Calculated properties

With r²SCAN, we obtain for Be on Al's site next to a vacancy of N in wurtzite AlN (P63mc) (in its lowest form at each charge) (remark: not checked against measurements) a relaxation volume in charge state +2 with the Fermi level at the valence band maximum of 3.4 Å3, a relaxation volume at charge +2, Fermi level at the bottom of the conduction band of 16.9 Å3, a slope of defect formation energy vs. (001) biaxial tensile strain, charge state +2, Fermi level at VBM of 71 meV/%, a dE_f/dε for uniaxial stress ∥ [100] (ε > 0 in tension, q = +2, E_F = E_VBM, min. over orientations) of 14 meV/% and a maximum strain derivative of the defect formation energy over orientations, uniaxial tension along [100], charge state +2, Fermi level at the VBM of 47 meV/%.
With B3LYP-D4/C-PCM with no outer waters, we obtain for [WCl(OH)₃(H₂O)₂] (solvent: water) (distorted octahedral, triplet) a r(W–Cl) of 2.417 angstrom, a min. bond length (W-OH) of 1.936 angstrom, a maximum W–O bond length to a hydroxide ligand of 1.976 angstrom, a shortest W–O_w bond distance of 2.202 angstrom and a largest W–O_w bond distance of 2.297 angstrom.
With G0W0@ωB97X-D3(BJ)//ωB97X-D3(BJ), we obtain for gaseous PtCl(CO) (name: carbonylchloroplatinum) (remark: not checked against measurements) an E_B of occupied level 1 (numbered from the HOMO, degenerate levels grouped) of 10.2 eV, an E_B of occupied level 2 (numbered from the HOMO, degenerate levels grouped) of 10.5 eV, an E_B of occupied level 3 (numbered from the HOMO, degenerate levels grouped) of 10.8 eV, an E_B of occupied level 4 (numbered from the HOMO, degenerate levels grouped) of 11.3 eV, an E_B of occupied level 5 (numbered from the HOMO, degenerate levels grouped) of 12.3 eV and an E_B of occupied level 6 (numbered from the HOMO, degenerate levels grouped) of 12.6 eV.
With DD-PBE0 on HSE06 geometries, we obtain for a complex of a C-on-Si antisite defect and a Si-on-C antisite defect in 4H-SiC (P6₃mc, No. 186) (4H polytype, charge +1, spin 1/2, on the hexagonal site of C and the quasi-cubic site of Si, about Cs symmetry, nucleus: C with 1 C at 1.65 Å and 3 Si at 1.90 to 1.96 Å, 2.71 Å from the atom with the most spin, mean of 2 alike) an isotropic ¹³C hyperfine coupling constant of 3.81 MHz, a ¹³C anisotropic hyperfine parameter b (A∥ = a + 2b) of 1.38 MHz and a Voronoi spin population of the atom of 0.011 electrons.
With ωB97M-V/SMD//B3LYP-D4 with 12 explicit outer waters and a learned potential's vibrations, we obtain for the aqueous conversion of [Fe(NO3)(OH)(H2O)4] (octahedral, quintet, ligand bound by 1 O) to [Fe(NO3)(OH)(H2O)3] (octahedral, quintet, ligand bound by 2 O) (balanced by liquid water; ligand, in any protonation state: nitrate) (remark: not checked against measurements; unsure by about 10 kJ/mol) a change in standard Gibbs free energy at 25 °C of 4.0 kJ/mol.
Calculations on an interstitial C defect in the near-interface region of an Al₂O₃/4H-SiC(0001) stack (0.6 Å into the amorphous Al2O3 from interface 2, the C face, (000-1), of 4H-SiC against Al2O3, bonded to 1 C + 1 O at charge +2, bonded to 1 Al + 1 C + 1 O at charge -4) with HISS (remark: one site in one model; a metastable level in HSE06; the same calculation in HSE06 missed its lab check) yield a thermodynamic transition level ε(+2/+1) relative to the 4H-SiC valence band maximum of 0.95 eV.
Calculations on an Al atom (bonded to 3 C, and to O of the surface) of intact adsorbed AlMe3 on low quartz SiO₂(101̄0) with 7.6 vicinal hydroxyls per nm² (coverage 0.76 per nm²) with HSE06 ΔSCF on r²SCAN+rVV10 geometries (remark: not checked against measurements) yield an E_B(Al 2p3/2) − E_B(Al 2p3/2, Al bonded to 3 C in gaseous AlMe3) of -1.37 eV.
With LAK on r²SCAN geometries, we obtain for an O atom (bonded to 1 In and 4 Zn at 2.04 to 2.44 Å) in indium zinc oxide (amorphous, 1 In per 5 Zn) (defect-free, quenched sample 3) (remark: such values missed their lab check; a learned potential made the glass) an electric quadrupole coupling constant C_Q of the O-17 nucleus of -3.81 MHz.
With HSE06 on r²SCAN geometries, we obtain for cubic SrTiO₃ (Pm-3m) doped with Ta on 6.25% of the Ti sites (1.0×10²¹ cm⁻³) (periodic array of neutral dopants, at the undoped r2SCAN lattice, no spin-orbit coupling) (remark: not checked against measurements; forms that distort the whole host were lower) a rigid-band E_F − E_CBM of the pure host at equal electron concentration of 0.167 eV and a DOS(E_F) of the pristine host under equivalent rigid-band electron doping of 1.1e+22 per eV per cm³.
With r²SCAN molecular dynamics, we obtain for the recoil ejection of O from the surface of pristine monoclinic HfO₂(1̄11) (kick along the outward normal to the O atom, which has 4 O-Hf bonds to the surface and lies 1.94 Å below the highest atom, 1.31 nm² cell at 0 K, one trajectory after a recoil of 13.7 eV) a maximum restoring force F_max on O of 5.36 eV/Å, an upward shift of the oxygen atom where the force is largest of 1.78 angstrom, a trajectory angle to the surface normal upon detachment of the oxygen of 28 degrees, a lateral KE of the ejected O as it comes clear of 0.33 eV, an E_kin of the slab at the instant the ejected O clears the surface of 1.68 eV and a maximum slab-atom displacement d_max as the O clears the surface of 0.31 angstrom.
Calculations on C on B's site next to C on B's site in h-BN (P63/mmc) (at the measured lattice, charge +1, spin 1/2, about C2v symmetry, nucleus: N with 1 C at 1.39 Å and 2 B at 1.46 to 1.47 Å, 1.39 Å from the atom with the most spin, mean of 2 alike) with r²SCAN on HSE06 geometries (remark: in a test radical the isotropic part was over 25% off the all-electron value) yield a ¹⁴N Fermi contact hyperfine constant of 0.96 MHz and a dipolar hyperfine coupling T of ¹⁴N (A∥ = A_iso + 2T) of 3.19 MHz.
Calculations on a Bi-for-Nb substitution in NbAl₃ (I4/mmm, No. 139) (rich limits set by the pure elements or spontaneous vacancies, ignoring other compounds) with PBEsol on r²SCAN geometries (remark: not checked against measurements) yield a solution energy of Bi under Nb-rich conditions, relative to bulk Bi of 5.47 eV and a solution energy of Bi under Al-rich conditions, relative to bulk Bi of 3.77 eV.
With optB88-vdW//rev-vdW-DF2, we obtain for the SiI₂CH₃–TiSi₂(131) adsorption system (Strukturbericht C54 substrate, Si/Ti termination, Miller indices in the a < b < c setting) (remark: the same calculation in rev-vdW-DF2 missed its lab check; some starts fell apart, so it may be short-lived) a reaction energy of formation from gaseous CH₄, SiH₄, HI and H₂ of -3.81 eV.
With PBEsol, we obtain for a single adatom of Co on Ru(0001) with one quarter of its top-layer sites taken by Ge (remark: the added element's arrangement is assumed) a nearest-neighbor Ru distance at the saddle point of the minimum-barrier hop of 2.26 angstrom, an adatom z coordinate at the saddle point of the easiest hop, with the clean surface's topmost atom at z = 0 of 1.52 angstrom, a q_Bader at the saddle point of the easiest hop of 0.10 e and an unsigned Hirshfeld spin moment of the adatom in the transition state for the easiest hop of 1.70 Bohr magnetons.
With HSE06 on r²SCAN geometries, we obtain for an O atom (bonded to 3 In; 3.37 Å from the defect) at an O vacancy (charge 0; the missing O was bonded to 4 In; nearest metals In at 2.0 Å, In at 2.1 Å, In at 2.3 Å, In at 2.8 Å and In at 3.4 Å) in am-In₂O₃ (remark: such values missed their lab check; a learned potential made the glass; the structure isn't a minimum in HSE06; it may ionize in a larger cell) an electric quadrupole coupling constant C_Q of the O-17 nucleus of 3.85 MHz.
With rev-vdW-DF2, we obtain for SiH4 adsorbed on Si-terminated MnP-type RhSi(011) (axes b < a < c) precovered with 4.4 PF3 per nm² (1.58 nm² cell) (remark: an adsorbed state may be short-lived; it may split as it lands) a longest intra-adsorbate Si-H bond length of 1.50 angstrom.